Relaxed structures from a DFT study of these cases:
- tetrakis(dimethylamido)hafnium adsorbed on a full inhibitor layer of phenol (bound by phenol → C6H5O* + ½ H2; 2.5 per nm²) on bare Ru(0001)
- the reaction Hf(NMe2)4 → C8H23HfN4* + H* (by C-H scission; Hf(NMe2)4 = tetrakis(dimethylamido)hafnium) at a full inhibitor layer of phenol (bound by phenol → C6H5O* + ½ H2; 2.5 per nm²) on bare Ru(0001)
- the reaction [C6H5O]* + Hf(NMe2)4 → NMe2* + [C6H5O]Hf(NMe2)3* (Hf(NMe2)4 = tetrakis(dimethylamido)hafnium) at a full inhibitor layer of phenol (bound by phenol → C6H5O* + ½ H2; 2.5 per nm²) on bare Ru(0001)
- the reaction Hf(NMe2)4 → Hf(NMe2)3* + NMe2* (Hf(NMe2)4 = tetrakis(dimethylamido)hafnium) at a full inhibitor layer of phenol (bound by phenol → C6H5O* + ½ H2; 2.5 per nm²) on bare Ru(0001)
- tetrakis(dimethylamido)hafnium adsorbed on a full inhibitor layer of phenol (bound by phenol → C6H5O* + ½ H2; 2.5 per nm²), less one molecule per cell, on bare Ru(0001)
- the reaction Hf(NMe2)4 → C8H23HfN4* + H* (by C-H scission; Hf(NMe2)4 = tetrakis(dimethylamido)hafnium) at a full inhibitor layer of phenol (bound by phenol → C6H5O* + ½ H2; 2.5 per nm²), less one molecule per cell, on bare Ru(0001)
- the reaction Hf(NMe2)4 → Hf(NMe2)3* + NMe2* (Hf(NMe2)4 = tetrakis(dimethylamido)hafnium) at a full inhibitor layer of phenol (bound by phenol → C6H5O* + ½ H2; 2.5 per nm²), less one molecule per cell, on bare Ru(0001)
- the reaction [C6H5O]* + Hf(NMe2)4 → NMe2* + [C6H5O]Hf(NMe2)3* (Hf(NMe2)4 = tetrakis(dimethylamido)hafnium) at a full inhibitor layer of phenol (bound by phenol → C6H5O* + ½ H2; 2.5 per nm²), less one molecule per cell, on bare Ru(0001)

They can include metastable forms and reference structures, such as a clean host or a free molecule. Learned potentials proposed many of the starting structures, and made any amorphous part.

A slab (C26H39HfN4O3Ru100), relaxed in r2SCAN+rVV10 with the first 50 atoms held:
173
Lattice="13.485 0 0 -6.7425 11.6784 0 0 0 27.5" pbc="T T F"
Ru 0 1.557 6
Ru 2.697 1.557 6
Ru 5.394 1.557 6
Ru 8.091 1.557 6
Ru 10.788 1.557 6
Ru -1.349 3.893 6
Ru 1.348 3.893 6
Ru 4.045 3.893 6
Ru 6.742 3.893 6
Ru 9.439 3.893 6
Ru -2.697 6.229 6
Ru 0 6.229 6
Ru 2.697 6.229 6
Ru 5.394 6.229 6
Ru 8.091 6.229 6
Ru -4.046 8.564 6
Ru -1.349 8.564 6
Ru 1.348 8.564 6
Ru 4.045 8.564 6
Ru 6.742 8.564 6
Ru -5.394 10.9 6
Ru -2.697 10.9 6
Ru 0 10.9 6
Ru 2.697 10.9 6
Ru 5.394 10.9 6
Ru 1.348 0.779 8.126
Ru 4.045 0.779 8.126
Ru 6.742 0.779 8.126
Ru 9.439 0.779 8.126
Ru 12.136 0.779 8.126
Ru 0 3.114 8.126
Ru 2.697 3.114 8.126
Ru 5.394 3.114 8.126
Ru 8.091 3.114 8.126
Ru 10.788 3.114 8.126
Ru -1.349 5.45 8.126
Ru 1.348 5.45 8.126
Ru 4.045 5.45 8.126
Ru 6.742 5.45 8.126
Ru 9.439 5.45 8.126
Ru -2.697 7.786 8.126
Ru 0 7.786 8.126
Ru 2.697 7.786 8.126
Ru 5.394 7.786 8.126
Ru 8.091 7.786 8.126
Ru -4.046 10.121 8.126
Ru -1.349 10.121 8.126
Ru 1.348 10.121 8.126
Ru 4.045 10.121 8.126
Ru 6.742 10.121 8.126
Ru 10.798 1.53 10.24
Ru -0.013 1.563 10.24
Ru 2.696 1.571 10.248
Ru 5.395 1.554 10.228
Ru 8.099 1.563 10.25
Ru -1.33 3.897 10.246
Ru -2.684 6.22 10.236
Ru -4.045 8.567 10.227
Ru 1.349 8.565 10.245
Ru 4.035 8.568 10.229
Ru 6.743 8.562 10.238
Ru 2.693 10.901 10.226
Ru 5.395 10.9 10.249
Ru 1.347 3.897 10.266
Ru 4.044 3.891 10.271
Ru 6.748 3.892 10.252
Ru 9.435 3.9 10.265
Ru 0.01 6.216 10.256
Ru 2.706 6.222 10.271
Ru 5.395 6.221 10.26
Ru 8.094 6.223 10.254
Ru -1.351 8.563 10.257
Ru -5.392 10.895 10.251
Ru -2.687 10.899 10.256
Ru -0.002 10.903 10.266
Ru 1.352 0.742 12.263
Ru 6.798 0.766 12.321
Ru 9.463 0.781 12.272
Ru 2.666 3.121 12.301
Ru 5.394 3.1 12.304
Ru 8.13 3.08 12.29
Ru 10.755 3.072 12.25
Ru -1.294 5.429 12.318
Ru 1.306 5.407 12.301
Ru 6.753 5.452 12.343
Ru -2.672 7.79 12.341
Ru -0.003 7.76 12.265
Ru 5.395 7.816 12.271
Ru 8.101 7.812 12.309
Ru -4.077 10.124 12.275
Ru -1.318 10.091 12.33
Ru 1.374 10.105 12.287
Ru 6.77 10.14 12.273
Ru 3.999 0.768 12.358
Ru 12.174 0.825 12.364
Ru -0.019 3.067 12.387
Ru 4.066 5.433 12.354
Ru 9.474 5.408 12.361
Ru 2.64 7.766 12.358
Ru 4.067 10.152 12.378
N -0.667 1.921 14.096
H 1.181 0.873 14.39
C 4.054 1.946 14.426
C 6.522 2.121 14.412
C 5.242 2.759 14.419
H 10.951 2.907 14.412
C -2.757 5.91 14.351
C 3.998 7.175 14.4
C 8.447 7.661 14.448
C 5.096 8.111 14.379
C -3.683 8.188 14.441
C 2.375 9.043 14.423
C 4.801 9.539 14.443
C -1.302 11.554 14.421
C 4.142 0.522 14.493
C 6.644 0.689 14.46
C 9.411 5.352 14.501
O 4.277 5.861 14.54
C 8.272 6.223 14.47
C -2.549 7.339 14.463
C 2.643 7.629 14.5
C 3.458 10 14.503
O -1.229 10.252 14.453
H -1.907 5.265 14.602
O 7.055 5.681 14.603
H 3.124 2.428 14.729
H 7.378 2.723 14.711
H 1.378 9.371 14.723
H 5.154 3.76 14.811
H -1.607 7.716 14.846
H 6.011 7.776 14.846
H -3.537 9.218 14.756
H 5.589 10.192 14.809
H 7.534 0.237 14.885
H 9.268 4.342 14.864
H 1.895 6.942 14.878
H 3.243 10.989 14.893
H -3.418 11.612 14.894
C 0.367 1.358 14.96
C 11.796 2.477 14.977
H 7.703 8.263 14.958
H -0.051 0.583 15.619
H 11.368 1.694 15.62
H 0.825 2.141 15.582
H -1.272 3.269 15.616
H 2.537 4.751 15.638
Hf 5.622 5.637 16.29
C 2.533 4.861 16.724
H 8.265 2.902 16.769
H 8.478 4.655 16.876
H 1.695 5.525 16.997
H 6.061 1.934 17.17
H 2.304 3.877 17.17
N 6.493 4.004 17.161
N 3.797 5.371 17.203
H 4.492 8.244 17.194
H 5.91 9.308 17.203
C 7.92 3.813 17.29
N 6.337 7.236 17.324
H 4.709 2.993 17.607
H 8.149 8.298 17.557
C 5.492 8.376 17.616
C 5.787 2.86 17.701
H 8.292 6.544 17.685
C 7.645 7.39 17.921
H 8.219 3.706 18.344
C 3.765 5.508 18.649
H 5.381 8.521 18.701
H 6.026 2.705 18.764
H 4.725 5.866 19.03
H 2.987 6.218 18.967
H 7.585 7.468 19.017
H 3.548 4.547 19.143

A slab (C18H15O3Ru100), relaxed in r2SCAN+rVV10 with the first 50 atoms held:
136
Lattice="13.485 0 0 -6.7425 11.6784 0 0 0 22.5" pbc="T T F"
Ru 0 1.557 6
Ru 2.697 1.557 6
Ru 5.394 1.557 6
Ru 8.091 1.557 6
Ru 10.788 1.557 6
Ru -1.349 3.893 6
Ru 1.348 3.893 6
Ru 4.045 3.893 6
Ru 6.742 3.893 6
Ru 9.439 3.893 6
Ru -2.697 6.229 6
Ru 0 6.229 6
Ru 2.697 6.229 6
Ru 5.394 6.229 6
Ru 8.091 6.229 6
Ru -4.046 8.564 6
Ru -1.349 8.564 6
Ru 1.348 8.564 6
Ru 4.045 8.564 6
Ru 6.742 8.564 6
Ru -5.394 10.9 6
Ru -2.697 10.9 6
Ru 0 10.9 6
Ru 2.697 10.9 6
Ru 5.394 10.9 6
Ru 1.348 0.779 8.126
Ru 4.045 0.779 8.126
Ru 6.742 0.779 8.126
Ru 9.439 0.779 8.126
Ru 12.136 0.779 8.126
Ru 0 3.114 8.126
Ru 2.697 3.114 8.126
Ru 5.394 3.114 8.126
Ru 8.091 3.114 8.126
Ru 10.788 3.114 8.126
Ru -1.349 5.45 8.126
Ru 1.348 5.45 8.126
Ru 4.045 5.45 8.126
Ru 6.742 5.45 8.126
Ru 9.439 5.45 8.126
Ru -2.697 7.786 8.126
Ru 0 7.786 8.126
Ru 2.697 7.786 8.126
Ru 5.394 7.786 8.126
Ru 8.091 7.786 8.126
Ru -4.046 10.121 8.126
Ru -1.349 10.121 8.126
Ru 1.348 10.121 8.126
Ru 4.045 10.121 8.126
Ru 6.742 10.121 8.126
Ru 10.798 1.547 10.243
Ru 2.69 1.565 10.247
Ru 5.394 1.56 10.226
Ru -1.344 3.889 10.249
Ru -2.681 6.221 10.23
Ru -4.044 8.572 10.228
Ru 1.34 8.568 10.244
Ru 4.042 8.567 10.226
Ru 6.74 8.562 10.245
Ru 2.698 10.894 10.243
Ru -0.001 1.551 10.253
Ru 8.101 1.558 10.252
Ru 1.349 3.89 10.261
Ru 4.044 3.892 10.266
Ru 6.746 3.891 10.254
Ru 9.446 3.892 10.255
Ru 0.006 6.218 10.257
Ru 2.706 6.225 10.256
Ru 5.396 6.221 10.278
Ru 8.091 6.222 10.252
Ru -1.353 8.563 10.26
Ru -5.393 10.899 10.255
Ru -2.69 10.903 10.262
Ru -0.004 10.906 10.266
Ru 5.4 10.892 10.252
Ru 1.31 0.761 12.291
Ru 4.004 0.775 12.324
Ru 6.792 0.773 12.32
Ru 9.488 0.792 12.277
Ru 12.153 0.795 12.3
Ru 10.796 3.042 12.285
Ru 0.002 3.093 12.303
Ru 2.639 3.106 12.305
Ru 5.402 3.111 12.32
Ru 8.145 3.075 12.289
Ru -1.293 5.401 12.323
Ru 1.317 5.42 12.289
Ru 4.03 5.43 12.344
Ru 9.495 5.397 12.337
Ru -2.676 7.788 12.331
Ru -0.009 7.77 12.268
Ru 2.63 7.778 12.331
Ru 5.395 7.787 12.311
Ru 8.11 7.806 12.307
Ru -4.088 10.136 12.284
Ru -1.328 10.106 12.339
Ru 1.35 10.107 12.292
Ru 4.047 10.135 12.347
Ru 6.772 10.152 12.293
Ru 6.775 5.441 12.354
C 4.16 2.13 14.428
C 6.614 2.153 14.427
O 3.92 5.653 14.426
C -2.731 5.943 14.359
C 8.273 6.107 14.418
C 3.866 6.957 14.398
C 8.389 7.567 14.434
C 5.095 7.732 14.44
C 2.57 9.077 14.407
O -1.32 10.339 14.45
C -1.332 11.646 14.415
C 4.153 0.693 14.465
C 6.655 0.716 14.46
C 5.382 2.88 14.474
C 9.474 5.309 14.48
O 7.109 5.518 14.456
C -2.596 7.379 14.464
C 2.595 7.641 14.469
C -3.779 8.163 14.451
C 5.029 9.166 14.482
C 3.782 9.856 14.5
H -1.848 5.333 14.597
H 3.241 2.653 14.702
H 7.52 2.696 14.698
H 1.628 9.566 14.674
H 5.373 3.899 14.842
H 9.394 4.292 14.847
H 1.739 7.085 14.836
H -3.69 9.203 14.761
H 5.916 9.718 14.79
H 3.293 0.17 14.869
H 7.524 0.215 14.875
H 5.934 7.191 14.853
H -1.68 7.808 14.855
H 7.598 8.12 14.924
H 3.733 10.857 14.912

A slab (C26H39HfN4O3Ru100), relaxed in r2SCAN+rVV10 with the first 50 atoms held:
173
Lattice="13.485 0 0 -6.7425 11.6784 0 0 0 27.5" pbc="T T F"
Ru 0 1.557 6
Ru 2.697 1.557 6
Ru 5.394 1.557 6
Ru 8.091 1.557 6
Ru 10.788 1.557 6
Ru -1.349 3.893 6
Ru 1.348 3.893 6
Ru 4.045 3.893 6
Ru 6.742 3.893 6
Ru 9.439 3.893 6
Ru -2.697 6.229 6
Ru 0 6.229 6
Ru 2.697 6.229 6
Ru 5.394 6.229 6
Ru 8.091 6.229 6
Ru -4.046 8.564 6
Ru -1.349 8.564 6
Ru 1.348 8.564 6
Ru 4.045 8.564 6
Ru 6.742 8.564 6
Ru -5.394 10.9 6
Ru -2.697 10.9 6
Ru 0 10.9 6
Ru 2.697 10.9 6
Ru 5.394 10.9 6
Ru 1.348 0.779 8.126
Ru 4.045 0.779 8.126
Ru 6.742 0.779 8.126
Ru 9.439 0.779 8.126
Ru 12.136 0.779 8.126
Ru 0 3.114 8.126
Ru 2.697 3.114 8.126
Ru 5.394 3.114 8.126
Ru 8.091 3.114 8.126
Ru 10.788 3.114 8.126
Ru -1.349 5.45 8.126
Ru 1.348 5.45 8.126
Ru 4.045 5.45 8.126
Ru 6.742 5.45 8.126
Ru 9.439 5.45 8.126
Ru -2.697 7.786 8.126
Ru 0 7.786 8.126
Ru 2.697 7.786 8.126
Ru 5.394 7.786 8.126
Ru 8.091 7.786 8.126
Ru -4.046 10.121 8.126
Ru -1.349 10.121 8.126
Ru 1.348 10.121 8.126
Ru 4.045 10.121 8.126
Ru 6.742 10.121 8.126
Ru 10.8 1.55 10.237
Ru -0.007 1.56 10.243
Ru 5.395 1.561 10.231
Ru 8.102 1.561 10.249
Ru -1.353 3.891 10.238
Ru -2.685 6.222 10.23
Ru -0.002 6.219 10.248
Ru -4.046 8.565 10.225
Ru 1.351 8.569 10.242
Ru 4.038 8.568 10.226
Ru 6.736 8.558 10.24
Ru 2.692 10.899 10.225
Ru 5.403 10.894 10.241
Ru 2.707 1.57 10.252
Ru 1.353 3.879 10.252
Ru 4.04 3.886 10.297
Ru 6.743 3.89 10.266
Ru 9.443 3.895 10.264
Ru 2.714 6.218 10.276
Ru 5.392 6.219 10.278
Ru 8.09 6.216 10.257
Ru -1.351 8.565 10.254
Ru -5.387 10.889 10.255
Ru -2.689 10.904 10.266
Ru -0.001 10.9 10.253
Ru 1.332 0.719 12.261
Ru 4.031 0.756 12.336
Ru 6.824 0.758 12.33
Ru 9.501 0.795 12.265
Ru 12.133 0.795 12.282
Ru 10.807 3.042 12.28
Ru 5.406 3.099 12.323
Ru 8.14 3.073 12.297
Ru -1.321 5.421 12.3
Ru 1.302 5.459 12.277
Ru -2.665 7.784 12.339
Ru -0.002 7.768 12.258
Ru 2.649 7.768 12.337
Ru 5.385 7.813 12.291
Ru 8.106 7.803 12.296
Ru -4.075 10.122 12.281
Ru -1.324 10.095 12.326
Ru 1.37 10.099 12.287
Ru 6.762 10.144 12.276
Ru 0.022 3.092 12.358
Ru 2.587 3.106 12.375
Ru 4.064 5.442 12.371
Ru 6.749 5.45 12.361
Ru 9.482 5.393 12.369
Ru 4.078 10.161 12.377
N 1.214 3.034 14.096
H 1.194 0.907 14.402
C 6.816 2.004 14.353
C 5.602 2.772 14.442
H 1.302 5.141 14.421
C -2.774 5.869 14.36
C 8.471 7.667 14.424
C 5.093 8.15 14.41
C -3.649 8.171 14.423
C 2.412 9.177 14.387
C 4.847 9.589 14.448
O -1.255 10.25 14.447
C -1.218 11.554 14.414
C 4.291 0.645 14.48
C 6.796 0.572 14.456
C 4.361 2.076 14.494
C 9.383 5.342 14.512
C 8.261 6.236 14.48
C 3.971 7.246 14.474
C -2.533 7.297 14.457
C 2.632 7.754 14.477
C 3.52 10.093 14.506
H 7.751 2.51 14.608
H -1.948 5.197 14.617
O 7.038 5.724 14.636
O 4.205 5.949 14.737
H -3.487 9.198 14.742
H 1.417 9.524 14.678
H 3.5 2.639 14.823
H 6.039 7.806 14.813
H 5.658 10.222 14.798
H 7.651 0.037 14.854
H 3.435 0.141 14.917
H 5.658 3.762 14.869
H 9.23 4.335 14.881
H 1.845 7.129 14.871
H -1.588 7.654 14.851
H 7.741 8.294 14.918
H 3.335 11.094 14.88
C 1.085 1.858 14.955
C 1.237 4.191 14.979
H 0.094 1.832 15.424
H 0.331 4.242 15.6
H 2.114 4.151 15.64
H 1.845 1.858 15.751
Hf 5.638 6.029 16.398
H 2.435 5.971 16.485
H 7.967 4.007 16.594
H 7.416 9.386 16.762
H 7.129 2.488 16.939
H 5.705 9.028 17.092
N 6.972 7.356 17.205
H 9.082 7.547 17.159
C 7.256 3.529 17.271
N 5.994 4.235 17.287
C 6.729 8.771 17.371
C 2.654 6.41 17.454
H 2.09 7.352 17.542
H 4.826 2.508 17.608
H 8.483 5.931 17.56
N 4.076 6.616 17.612
C 8.288 6.998 17.691
C 5.015 3.495 18.059
H 4.071 4.038 18.109
H 2.259 5.732 18.229
H 7.713 3.498 18.272
H 6.877 9.081 18.416
H 8.396 7.225 18.762
C 4.319 7.144 18.946
H 5.362 3.32 19.088
H 5.385 7.275 19.128
H 3.817 8.112 19.094
H 3.926 6.46 19.713
